Simulation summary

Formula, Space group, System, Functional, Remark, Result
Ba₂ScAlSe₅, Cmc2₁, -, r2SCAN+rVV10, -, phonon free energy at 50 K 27 meV/atom; phonon free energy at 100 K 22 meV/atom; phonon free energy at 200 K -1 meV/atom; phonon free energy at 298 K -36 meV/atom; phonon free energy at 600 K -183 meV/atom; phonon free energy at 1000 K -439 meV/atom
SrBiVO5, P-1, at 300 K, DFT-r2SCAN, -, lattice thermal conductivity κ_L 2.6 W/m·K; isotope-pure lattice thermal conductivity (LTC) 2.6 W/m·K; lattice thermal conductivity κ_L for 100 nm grains 2.0 W/m·K; lattice thermal diffusivity 1.2 mm²/s; ρc_v 2.05 MJ/(m³ K); specific-heat-weighted anharmonic phonon linewidth in percent of frequency 3.3
cubic Co₂NbSn, -, -, DFT-r2SCAN, -, Raman shift of the strongest line 205 cm^-1
Ba₂Mn₂O₅, Pbam, at T = 300 K, r2SCAN+U, -, percentage ratio of third-order to harmonic forces under classical thermal sampling 16; percentage contribution of four-phonon processes to the scattering of heat-carrying phonons 4; coherence contribution to lattice thermal conductivity in percent 5
monoclinic NaSbS₂, -, p-type transport, r2SCAN+SOC, -, Seebeck coefficient α for a doping density of 1e+18/cm³ at 900 K 545 uV/K; Seebeck coefficient α for a doping density of 1e+19/cm³ at 900 K 358 uV/K; Seebeck coefficient α for a doping density of 1e+20/cm³ at 900 K 182 uV/K; Seebeck coefficient α for a doping density of 1e+21/cm³ at 900 K 92 uV/K
Ba₆TeSe₂S₃, C2/m, -, r2SCAN+rVV10, -, phonon free energy at 50 K 20 meV/atom; phonon free energy at 100 K 13 meV/atom; phonon free energy at 200 K -14 meV/atom; phonon free energy at 298 K -54 meV/atom; phonon free energy at 600 K -218 meV/atom; phonon free energy at 1000 K -496 meV/atom
4H-SnS₂, -, -, r2SCAN+SOC, -, "S (undoped, τ ∝ 1/DOS, 900 K) -880 uV/K"
Cu₂HgSiSeS₃, Cm, -, DFT-r2SCAN, -, 11 component of the elastic stiffness tensor in Voigt notation 135 GPa; 12 component of the elastic stiffness tensor in Voigt notation 41.3 GPa; 13 component of the elastic stiffness tensor in Voigt notation 62.7 GPa; 22 component of the elastic stiffness tensor in Voigt notation 121 GPa; 23 component of the elastic stiffness tensor in Voigt notation 64.8 GPa; 33 component of the elastic stiffness tensor in Voigt notation 95.4 GPa
Ba2Mn(OH)6, P21/c, -, r2SCAN+U and HSE06, -, optical permittivity ε_opt 2.94; ionic dielectric constant ε_ion 11.1; refraction index 1.72; birefringence 0.009; reflectance R (hν < E_g) 0.069; α_e 15.5 Å³ per formula unit
AcSI, R3̄m, at T = 300 K, r2SCAN+rVV10, -, lattice thermal conductivity κ_L of an individual 100 nm crystallite along the a axis 2.8 W/m·K; phonon thermal conductivity in the b direction inside one 100 nm grain 2.8 W/m·K; lattice thermal conductivity κ_L of an individual 100 nm crystallite along the c axis 0.47 W/m·K
Au2O3, Fdd2, at 600 K, DFT-r2SCAN, -, percentage ratio of third-order to harmonic forces under classical thermal sampling 19; percentage contribution of four-phonon processes to the scattering of heat-carrying phonons 10; coherence contribution to lattice thermal conductivity in percent 2
Ba₂GeTe₅, Cm, -, r2SCAN+rVV10, -, centroid of the Ba-projected phonon DOS 64 cm^-1; centroid of the Ge-projected phonon DOS 173 cm^-1; centroid of the Te-projected phonon DOS 86 cm^-1
Ag₃Hg₂In₃Te₈, P4̄, -, r2SCAN+rVV10, -, volume 34 Å^3/atom
PdSe₂, C2/c, -, r2SCAN+SOC, "The undoped crystal's own electrons and holes change the coefficient by 10 μV/K or more up to 10¹⁹ per cm³ at 300 K, up to 10²⁰ at 600 K and up to 10²¹ at 900 K, and the second set's often at heavier doping and lower temperature too. Those values, of which some even have their sign reversed, hang on the gap, and on giving electrons and holes the same relaxation time. r2SCAN usually makes a gap too narrow. HSE06 gives these bands a gap of 0.71 eV", intrinsic Seebeck coefficient at 300 K -174 uV/K; intrinsic Seebeck coefficient at 600 K -93 uV/K; intrinsic Seebeck coefficient at 900 K -69 uV/K
ordered In₀.₇₅Ga₀.₂₅N, Cm, p-type transport, r2SCAN+SOC, "The undoped crystal's own electrons and holes change the coefficient by 10 μV/K or more up to 10¹⁹ per cm³ at 600 K and up to 10²⁰ at 900 K, and the second set's often at heavier doping and lower temperature too. Those values, of which some even have their sign reversed, hang on the gap, and on giving electrons and holes the same relaxation time. r2SCAN usually makes a gap too narrow. HSE06 gives these bands a gap of 1.02 eV", "(PF/τ)_max (300 K, abs(S) ≥ 100 μV/K) 12 ×10¹⁰ W/(m K² s)"
rock-salt AgBr, Fm3̄m, p-type transport, HSE06+SOC, -, Seebeck coefficient α for a doping density of 1e+18/cm³ at 600 K 748 uV/K; Seebeck coefficient α for a doping density of 1e+19/cm³ at 600 K 550 uV/K; Seebeck coefficient α for a doping density of 1e+20/cm³ at 600 K 358 uV/K; Seebeck coefficient α for a doping density of 1e+21/cm³ at 600 K 190 uV/K
BaPd₂In₃, Cmcm, -, DFT-r2SCAN, -, phonon energy at which the cumulative resistivity at 77 K reaches 50% of its total 8.4 meV
YAlO₃, R3̄c, -, DFT-r2SCAN, -, phonon free energy at 50 K 74 meV/atom; phonon free energy at 100 K 73 meV/atom; phonon free energy at 200 K 66 meV/atom; phonon free energy at 298 K 52 meV/atom; phonon free energy at 600 K -26 meV/atom; phonon free energy at 1000 K -182 meV/atom
tetragonal Y₂Ge₂O₇, -, -, DFT-r2SCAN, -, highest polar longitudinal optical phonon frequency 896 cm^-1
antifluorite Li2Te, Fm-3m, -, DFT-r2SCAN, -, average ħω_LO 41 meV
Ga-1212 Sr₂EuCu₂GaO₇, -, -, DFT-r2SCAN, -, r.m.s. amplitude of vibration of oxygen parallel to the a axis at 298 K 0.093 Å; √⟨u_b²⟩ of O at 298 K 0.090 Å; root-mean-square displacement of oxygen along the c axis at 298 K 0.088 Å
La₄N₂S₃, Pnnm, -, DFT-r2SCAN, -, r.m.s. amplitude of vibration of lanthanum parallel to the a axis at 298 K 0.097 Å; √⟨u_b²⟩ of La at 298 K 0.077 Å; root-mean-square displacement of lanthanum along the c axis at 298 K 0.074 Å; r.m.s. amplitude of vibration of nitrogen parallel to the a axis at 298 K 0.100 Å; √⟨u_b²⟩ of N at 298 K 0.085 Å; root-mean-square displacement of nitrogen along the c axis at 298 K 0.090 Å
Sr₃ZnPdO₆, R3̄c, -, DFT-r2SCAN, -, root-mean-square displacement of oxygen along the c axis at 298 K 0.093 Å; r.m.s. amplitude of thermal vibration of O transverse to the c-axis at T = 298 K 0.089 Å
In2GeTe4, I-4, -, r2SCAN+SOC, "The undoped crystal's own electrons and holes change the coefficient by 10 μV/K or more up to 10¹⁸ per cm³ at 600 K and up to 10¹⁹ at 900 K, and the second set's often at heavier doping and lower temperature too. Those values, of which some even have their sign reversed, hang on the gap, and on giving electrons and holes the same relaxation time. r2SCAN usually makes a gap too narrow. HSE06 gives these bands a gap of 0.99 eV", Seebeck tensor component S_aa at 600 K without doping -118 uV/K; Seebeck tensor component S_aa at 900 K without doping -61 uV/K; thermoelectric power of the undoped crystal parallel to the c axis at 600 K -250 uV/K; thermoelectric power of the undoped crystal parallel to the c axis at 900 K -190 uV/K